Within DFT-r2SCAN, recoil-free γ-ray resonance absorption by antimony-121 in tetragonal Ni9ZrSb2 in P4/mmm, no. 123 is found to have a Sb isomer shift relative to InSb of 3.12 mm/s, a Sb Mössbauer quadrupole coupling constant e²qQ of -0.94 mm/s, a principal EFG component V_zz at the Sb site of 2.15 ×10²¹ V/m² and a Sb quadrupolar asymmetry parameter η_Q of 0.00.

rhombohedral In4Br7 in R-3m, no. 166 was studied in r²SCAN+rVV10, where its calculated smallest valence-to-conduction band separation at the same k-point equals 2.62 eV.

orthorhombic GaPdLa in Pnma, no. 62 was studied in DFT-r2SCAN, where its Re ε_r at 633 nm wavelength equals -2.1 and its imaginary permittivity ε″ at 633 nm equals 16.

BaHo2CuO5 in Pnma was studied in DFT-r2SCAN, where its m*_DOS (electrons) equals 12 m_0, its effective density of states for electrons at T = 300 K equals 1e+21 cm⁻³, its energy offset of the next same-spin conduction band equals 0.00 eV, its hole effective mass equals 16 m_0, its density of states effective mass of holes equals 13 m_0 and its N_V (300 K) equals 1.2e+21 cm⁻³.

cubic Sn6SiO8 in F-43m, no. 216 was studied in r²SCAN shifted to the HSE06 gap, where its 589 nm absorption coefficient due to k-conserving transitions equals 0.00 per μm and its limiting efficiency of a 0.5-micrometre-thick solar cell based on the direct absorption spectrum equals 6.6 %.

Within r²SCAN+rVV10, monoclinic Pb5CaTe6 in C2/m, no. 12 is found to have an average net Bader charge per Ca atom of 1.46 e, an average net Bader charge per Pb atom of 0.78 e and an average net Bader charge per Te atom of -0.90 e.

rhombohedral Np3PaNa3S8 in R-3m, no. 166 was studied in DFT-HSE06, where its calculated smallest valence-to-conduction band separation at the same k-point equals 1.47 eV.

Ca2RhGa3 in R-3m was studied in DFT-r2SCAN, where its DOS(E_F) equals 0.40 per eV per atom.